First-principles data

According to hybrid DFT (HSE06), an O dangling bond (backed by one Si) near the interface of SiO2 on Si(001) (4.0 Å into the amorphous SiO2 from interface 1) (remark: one site in one model; shallow levels aren't counted; a metastable neutral radical may be missing) has an equilibrium charge state for any Fermi level position in the Si gap of -1 e.